crystal  symmetry  system  method  remark  result
IrMoO5 (0 1 0) surface  Amm2  3.9-Å-thick slab  DFT-PBE  -  average nearest-neighbor distance ⟨dNN⟩ 1.865 Å; separation of the film's two opposite outermost atomic planes 3.285 Å; minimum interatomic distance 1.791 Å
TiNbO4 (1 0 0) surface  I-4m2  7.8-Å-thick slab  DFT-PBEsol  -  average nearest-neighbor distance ⟨dNN⟩ 1.877 Å; separation of the film's two opposite outermost atomic planes 6.196 Å; minimum interatomic distance 1.781 Å
Te2As2S (0 1 0) surface  C2/m  7.7-Å-thick slab  DFT-PBE  -  average nearest-neighbor distance ⟨dNN⟩ 2.465 Å; separation of the film's two opposite outermost atomic planes 6.402 Å; minimum interatomic distance 2.134 Å
TiO2 (0 0 1) surface  Pnma  18.0-Å-thick slab  DFT-r2SCAN  -  average nearest-neighbor distance ⟨dNN⟩ 1.838 Å; separation of the film's two opposite outermost atomic planes 16.84 Å; minimum interatomic distance 1.778 Å
zinc-blende TlBi (1 1 0) surface  -  4.8-Å-thick slab  DFT-r2SCAN  -  average nearest-neighbor distance ⟨dNN⟩ 2.958 Å; separation of the film's two opposite outermost atomic planes 3.129 Å; minimum interatomic distance 2.958 Å
NiCu2 (1 1 0) surface  C2/m  9.9-Å-thick slab  DFT-PBE  -  average nearest-neighbor distance ⟨dNN⟩ 2.461 Å; separation of the film's two opposite outermost atomic planes 8.908 Å; minimum interatomic distance 2.363 Å
LaPd2Ge2 (1 0 0) surface  I4/mmm  8.7-Å-thick slab  DFT-PBEsol  -  average nearest-neighbor distance ⟨dNN⟩ 2.599 Å; separation of the film's two opposite outermost atomic planes 6.852 Å; minimum interatomic distance 2.462 Å
FeB-type HfSi  Pnma  (100) surface, 10.3 Å film  DFT-r2SCAN  -  average nearest-neighbor distance ⟨dNN⟩ 2.545 Å; separation of the film's two opposite outermost atomic planes 8.637 Å; minimum interatomic distance 2.423 Å
anti-CdI2-type Ti2O (11-20) surface  P-3m1  8.9-Å-thick slab  DFT-PBE  -  average nearest-neighbor distance ⟨dNN⟩ 2.049 Å; separation of the film's two opposite outermost atomic planes 7.274 Å; minimum interatomic distance 1.966 Å
TaGeSi (0001) surface  P3212  6.6-Å-thick slab  DFT-PBEsol  -  average nearest-neighbor distance ⟨dNN⟩ 2.619 Å; separation of the film's two opposite outermost atomic planes 4.767 Å; minimum interatomic distance 2.535 Å
ilmenite-type ZnSnO3 (0001) surface  -  18.7-Å-thick slab  DFT-PBEsol  -  average nearest-neighbor distance ⟨dNN⟩ 2.003 Å; separation of the film's two opposite outermost atomic planes 16.62 Å; minimum interatomic distance 1.886 Å
LaAgCu  P-6m2  (11-20) surface, 9.2 Å film  DFT-PBE  -  average nearest-neighbor distance ⟨dNN⟩ 2.797 Å; separation of the film's two opposite outermost atomic planes 7.060 Å; minimum interatomic distance 2.618 Å
NbW2Si6  C2/m  (001) surface, 18.1 Å film  DFT-PBE  -  average nearest-neighbor distance ⟨dNN⟩ 2.584 Å; separation of the film's two opposite outermost atomic planes 17.24 Å; minimum interatomic distance 2.464 Å
Al5P4As  R3m  (11-20) surface, 3.9 Å film  DFT-PBE  -  average nearest-neighbor distance ⟨dNN⟩ 2.317 Å; separation of the film's two opposite outermost atomic planes 2.642 Å; minimum interatomic distance 2.301 Å
chalcopyrite LiInTe2 (1 1 0) surface  -  6.9-Å-thick slab  DFT-PBE  -  average nearest-neighbor distance ⟨dNN⟩ 2.742 Å; separation of the film's two opposite outermost atomic planes 5.099 Å; minimum interatomic distance 2.675 Å
TaMoN2 (11-20) surface  P3m1  6.1-Å-thick slab  DFT-PBEsol  -  average nearest-neighbor distance ⟨dNN⟩ 1.954 Å; separation of the film's two opposite outermost atomic planes 4.995 Å; minimum interatomic distance 1.911 Å
Au2O3 (0 1 0) surface  Fdd2  9.6-Å-thick slab  DFT-PBEsol  -  average nearest-neighbor distance ⟨dNN⟩ 1.973 Å; separation of the film's two opposite outermost atomic planes 8.396 Å; minimum interatomic distance 1.946 Å
tetragonal MoO2 (0 0 1) surface  -  8.0-Å-thick slab  DFT-PBE  -  average nearest-neighbor distance ⟨dNN⟩ 1.918 Å; separation of the film's two opposite outermost atomic planes 6.004 Å; minimum interatomic distance 1.890 Å
ordered WS1.5Se0.5  P2/m  two-dimensional crystal, 1L  rev-vdW-DF2  -  average nearest-neighbor distance ⟨dNN⟩ 2.434 Å; thickness excluding van der Waals radii 3.312 Å; a 3.201 Å; lattice parameter b 5.538 Å
Li2ZrMoO6 (11-20) surface  R-3  7.6-Å-thick slab  DFT (LDA)  -  average nearest-neighbor distance ⟨dNN⟩ 1.862 Å; separation of the film's two opposite outermost atomic planes 6.886 Å; minimum interatomic distance 1.734 Å
CoNiSi4 (1 0 0) surface  C2/m  18.5-Å-thick slab  DFT-PBEsol  -  average nearest-neighbor distance ⟨dNN⟩ 2.283 Å; separation of the film's two opposite outermost atomic planes 16.76 Å; minimum interatomic distance 2.248 Å
LiFeP (1 0 0) surface  P4/nmm  3.6-Å-thick slab  DFT-PBEsol  doubtful  average nearest-neighbor distance ⟨dNN⟩ 2.275 Å; separation of the film's two opposite outermost atomic planes 1.953 Å; minimum interatomic distance 2.136 Å
body-centered cubic Mo (0 0 1) surface  -  6.3-Å-thick slab  DFT-PBEsol  -  average nearest-neighbor distance ⟨dNN⟩ 2.590 Å; separation of the film's two opposite outermost atomic planes 4.381 Å; minimum interatomic distance 2.590 Å
CoAg  R-3m  (10-10) surface, 5.4 Å film  DFT-PBEsol  -  average nearest-neighbor distance ⟨dNN⟩ 2.454 Å; separation of the film's two opposite outermost atomic planes 4.822 Å; minimum interatomic distance 2.280 Å
Pt3TeS2Se3  -  two-dimensional crystal  DFT-PBEsol  -  average nearest-neighbor distance ⟨dNN⟩ 2.456 Å; thickness excluding van der Waals radii 2.795 Å; a 6.375 Å; average bond length from S to its 3 closest atoms 2.396 Å; average bond length from Te to its 3 closest atoms 2.637 Å
Si2CGe (11-20) surface  P63mc  5.1-Å-thick slab  DFT-PBEsol  -  average nearest-neighbor distance ⟨dNN⟩ 1.988 Å; separation of the film's two opposite outermost atomic planes 4.673 Å; minimum interatomic distance 1.784 Å
TaMo2S5Se  Cm  two-dimensional crystal, 2-layer  PBE+D3(BJ)  -  average nearest-neighbor distance ⟨dNN⟩ 2.425 Å; thickness excluding van der Waals radii 9.270 Å; average layer spacing d_avg 5.963 Å
ordered LiCl0.75Br0.25 (0 1 0) surface  C2/m  3.6-Å-thick slab  DFT-PBEsol  doubtful  average nearest-neighbor distance ⟨dNN⟩ 2.307 Å; minimum interatomic distance 2.285 Å
ordered Mg0.6Zn0.4O (1 0 0) surface  C2/m  4.4-Å-thick slab  DFT-PBE  -  average nearest-neighbor distance ⟨dNN⟩ 1.896 Å; separation of the film's two opposite outermost atomic planes 3.299 Å; minimum interatomic distance 1.849 Å
YNbO4  P2/c  (001) surface, 7.9 Å film  DFT-PBEsol  -  average nearest-neighbor distance ⟨dNN⟩ 1.933 Å; separation of the film's two opposite outermost atomic planes 7.204 Å; minimum interatomic distance 1.832 Å
MnP  Pnma  (100) surface, 10.3 Å film  DFT-PBEsol  -  average nearest-neighbor distance ⟨dNN⟩ 2.260 Å; separation of the film's two opposite outermost atomic planes 9.570 Å; minimum interatomic distance 2.248 Å
TiCoCuAl (1 1 0) surface  P4mm  6.0-Å-thick slab  DFT-PBEsol  -  average nearest-neighbor distance ⟨dNN⟩ 2.433 Å; separation of the film's two opposite outermost atomic planes 4.316 Å; minimum interatomic distance 2.352 Å